First-principles data

Within GGA-PBE, monoclinic Hf5ZrN6 (space group C2/m) is found to have a formation enthalpy of -1.76 eV/atom.
rhombohedral MoWN (11-20) (space group R3m) (4.3 Å film) was studied in r²SCAN, where its electronic DOS in a window of about ±0.2 eV centered on the Fermi energy equals 0.723 states/eV per atom.
Within GGA-PBE, the point defect Sn_Co in tetragonal AlCo4SiO8 (space group I-4m2) (1 in 8) is found to have a lattice parameter a of 5.875 angstrom, a c-axis length of 8.272 angstrom, a doped-site bond distance d_avg, averaged over the 6 nearest neighbours of 2.086 angstrom and a volume change per atom of 2.961 %.
The point defect N_C (4-fold site) in tetragonal PbSi4C5 (space group I-4) (5% N) was studied in r²SCAN, where its lattice parameter a equals 7.126 angstrom, its c-axis length equals 4.534 angstrom, its doped-site bond distance d_avg, averaged over the 4 nearest neighbours equals 1.955 angstrom and its volume change per atom equals -0.390 %.
Mg (space group Fm-3m) was studied in GGA-PBE, where its electronic DOS in a window of about ±0.4 eV centered on the Fermi energy equals 0.458 states/eV per atom.
The point defect Cu_Ni in cubic Ni2Sc (space group Fd-3m) (1 in 16) was studied in GGA-PBEsol, where its electronic DOS in a window of about ±0.4 eV centered on the Fermi energy equals 0.756 states/eV per atom.
β-bismuth oxide (001) (5.5 Å film) was studied in optB88-vdW (remark: doubtful: it includes the strain energy of another functional's geometry), where its surface energy per unit area equals 0.72 J/m^2.
The point defect P_Se in monoclinic SnSSe (space group P2/m) (1 in 8) was studied in r2SCAN+rVV10, where its total spin magnetic moment of the cell equals 1 Bohr magnetons and its max. atomic spin moment ms equals 0.364 Bohr magnetons.